According to r2SCAN meta-GGA, orthorhombic SrAl2O4 (space group Pnma, No. 62) has a mean electron effective mass of 0.68 electron masses. At the r2SCAN+U level, cubic Ra2FeSbO6 (space group Fm-3m, No. 225) shows a mean electron effective mass of 1.00 electron masses. According to r2SCAN+rVV10, monoclinic C7H9N3O (space group P21/c, No. 14) has a mean electron effective mass of 2.50 electron masses. At the r2SCAN+U level, orthorhombic TlMgCrF6 (space group Ima2, No. 46) shows a mean electron effective mass of 2.70 electron masses. At the r2SCAN+rVV10 level, RbTl3Br6 (space group P21/c) shows a mean electron effective mass of 6.70 electron masses. According to r2SCAN+rVV10, triclinic C28H28Br2Cd2N4O10 (space group P-1, No. 2) has a mean electron effective mass of 8.50 electron masses. According to r2SCAN+rVV10, trigonal RbPbAsCl6 (space group P312, No. 149) has a mean electron effective mass of 0.98 electron masses. At the r2SCAN+rVV10 level, orthorhombic Cs2AgAlSb2 (space group Ibam, No. 72) shows a mean electron effective mass of 0.25 electron masses. According to r2SCAN meta-GGA, rhombohedral Zn3InAlO6 (space group R3m, No. 160) has a mean electron effective mass of 0.29 electron masses. At the r2SCAN+rVV10 level, C6H4N8O3 (space group C2/c) shows a mean electron effective mass of 6.90 electron masses. At the r2SCAN meta-GGA level, brannerite-type ZnV2O6 (space group C2/m) shows a mean electron effective mass of 3.80 electron masses. At the r2SCAN meta-GGA level, rhombohedral SrAl2O(BO3)2 (space group R-3c, No. 167) shows a mean electron effective mass of 0.55 electron masses.